DFT results

formula & symmetry & theory & result \\
\hline
NiAsSe & Pca21 & r²SCAN & (ρλ)_max (worst transport axis) 16.4 ×10⁻¹⁶ Ω m² \\
Sr3SeO6 & R-3 & r²SCAN & minimum Se–O interatomic distance 1.81 angstrom; minimum Sr–O interatomic distance 2.38 angstrom \\
Y3Ag4Si4 & Immm & r²SCAN & Si–Si nearest-neighbor distance 2.33 angstrom; minimum Ag–Si interatomic distance 2.42 angstrom; minimum Y–Si interatomic distance 3.10 angstrom; minimum Y–Ag interatomic distance 3.14 angstrom \\
C12H20CoN6O8S2 & C2/m & r2SCAN+rVV10 & electron effective mass m* 4.80 m_0 \\
C2H4N4O3S & P21/c & r2SCAN+rVV10 & energy offset between the first and second valence bands 0.05 eV \\
Rb3AgSi4 & Pmmn & r2SCAN+SOC & spin-orbit-induced spin splitting in the valence band 0.00 meV; α (VB spin splitting) 0.00 eV Å; spin-splitting energy ΔE (CB) 0.00 meV; k-linear conduction-band spin-splitting coefficient 0.00 eV Å \\
NdPt4Ge12 & Im-3 & r²SCAN & wavelength of the dip in R(λ) 560 nm; reflectance at the dip minimum 44 % \\
β-NaBH4 & P42/nmc & r2SCAN+SOC & spin-orbit-induced spin splitting in the valence band 0.00 meV; α (VB spin splitting) 0.00 eV Å; spin-splitting energy ΔE (CB) 0.00 meV; k-linear conduction-band spin-splitting coefficient 0.00 eV Å \\
W5Mo4 & I4/mmm & r²SCAN & shear modulus 146 GPa; modulus of elasticity 377 GPa; Poisson coefficient 0.29; mass density 15.2 g cm⁻³; B 299 GPa; universal elastic anisotropy index 0.09 \\
YIrGe & P4/nmm & r²SCAN & real part of the dielectric function at 633 nm 12; imaginary part of the dielectric function at 633 nm 18 \\
Sr3MgIrO6 & R-3c & r²SCAN & atomic volume 13.5 A^3/atom \\
LaCo2PN & Cmcm & r²SCAN & atomic volume 13.8 A^3/atom \\
Cs5RuO4F2 & Amm2 & HSE & maximum magnitude of the atomic-sphere moment μ(Ru) 0.47 μB \\
Pt4AlSi & P4/mmm & r²SCAN & shear modulus 76.6 GPa; modulus of elasticity 205 GPa; Poisson coefficient 0.34; mass density 14.8 g cm⁻³; B 212 GPa; universal elastic anisotropy index 0.59 \\
Pd2AgSn8 & C2/m & r²SCAN & ε2 at 3 eV excluding the intraband (Drude) term 13; ε2 at 5 eV excluding the intraband (Drude) term 5.0 \\
Zn3FeCr8Se16 & R3m & r²SCAN & Vzz at the Fe nucleus -14.3 ×10²¹ V/m²; ηQ(Fe) 0.04 \\
YScSn2 & Pmc21 & r²SCAN & calculated energy band gap 0.00 eV \\
Ca2LaZn & I4/mmm & r²SCAN & elastic constant C11 51.8 GPa; elastic constant C12 18.1 GPa; elastic constant C13 17.5 GPa; elastic constant C33 39.4 GPa; elastic constant C44 19.1 GPa; elastic constant C66 21.2 GPa \\
Y4NiPd3 & Pmm2 & r²SCAN & L* 77; a* 0.00; b* value 4; metric chroma C*ab 4 \\
Mg4Ag15Al & P4/mmm & r²SCAN & number of electrons in occupied 4d states per Ag atom 9.9; occupied Ag 4d band center relative to the Fermi level -5.14 eV; number of electrons in occupied 3p states per Al atom 2.7; occupied Al 3p band center relative to the Fermi level -3.40 eV \\
Cu4S3Cl & Pmn21 & r²SCAN & E_f -0.37 eV per atom \\
CsCu4S3 & P4/mmm & r²SCAN & average Cs Bader charge 0.80 e; average Cu Bader charge 0.52 e; average S Bader charge -0.96 e \\
ErAgTe2 & P-421m & r2SCAN+rVV10 & B/G 2.03; speed of longitudinal sound waves 3.27 km/s; transverse elastic wave velocity vt 1.78 km/s; average speed of sound 1.99 km/s; Debye temp. 194 K; κph,min 0.41 W/(m K) \\
YCo2In & Pmma & r²SCAN & atomic volume 18.2 A^3/atom \\